We ran r2SCAN+rVV10 on the point defect Pb_{In} (6-fold site) in ordered In0.5Ga0.5S0.75Te0.25 (Pm) (substitution level 1/8) and found that its substitution energy is 1.01 eV.

We ran r²SCAN on the (10-10) surface of ZrNi3Ge2 (P63/mmc) (10.3 Å film) and found that its surface energy is 2.04 J/m².

We ran BEEF-vdW on the point defect Cr_{Fe} (site 2 of 5) in B4CoFe7 (Amm2) (substitution level 1/21) and found that its density of states within about 0.4 eV of the Fermi level is 0.788 states/eV per atom, its spin polarisation near the Fermi level is -24.08 %, its net spin moment of the cell is 41.87 μB and its largest spin moment on one atom is 2.217 μB.

When the point defect Pb_{Ga} (site 1 of 5) in ordered In0.375Ga0.625Sb (P3m1) (substitution level 1/15) is calculated with r²SCAN (remark: doubtful), the substitution energy is 0.79 eV.

When the point defect Ge_{Si} in ordered BeSiP1.5As0.5 (C2) (substitution level 1/16) is calculated with HSE06, the computed widest gap near the Fermi level is 1.641 eV and the computed gap between filled and empty levels is 1.641 eV.

When the (001) surface of SnN2 (Pa-3) (10.2 Å film) is calculated with r²SCAN, the electron affinity is 3.78 eV.

When Ag7Co (Fmmm) is calculated with PET-OMat-S (machine-learned potential), the volume is 17.1 Å³ per atom.

When a (010)-oriented surface of AuSe3SrY (P2_1/m) (4.1 Å thick film) is calculated with optB88-vdW, the computed band gap is 1.38 eV.

We ran r²SCAN on a (11-20)-oriented surface of AlCaGaIr (R3m) (12.8 Å thick film) and found that its density of states within about 0.2 eV of the Fermi level is 0.425 states/eV per atom.

When AgIn2SbTe2 (Cmc2_1) is calculated with r2SCAN+SOC (remark: doubtful: it includes the strain energy of another functional's geometry), the formation energy is -0.25 eV per atom.

We ran r²SCAN on a (010)-oriented surface of CaPb2Te3 (Immm) (6.4 Å thick film) and found that its electron affinity is 2.92 eV.

When a (001)-oriented surface of V3W (Cmcm) (8.5 Å thick film) is calculated with PBEsol, the computed band gap is 0.00 eV.

When a (110)-oriented surface of Hf2NiTa (P4/mmm) (13.2 Å thick film) is calculated with PBEsol, the surface energy is 2.05 J/m².

We ran HSE06 on a (100)-oriented surface of Ru3W (I4/mmm) (7.6 Å thick film) and found that its density of states within about 0.2 eV of the Fermi level is 0.758 states/eV per atom.

We ran SG4 on a sheet of S5Se5Sn4Ta (Cm) (2-layer) (remark: doubtful) and found that its work function is 5.29 eV.

When the neutral point defect La_{Y} (site 1 of 2) in As4LaY3 (Cmmm) (relative to the pure elements, supercell of 32 atoms) is calculated with PBEsol, the formation energy is 0.41 eV.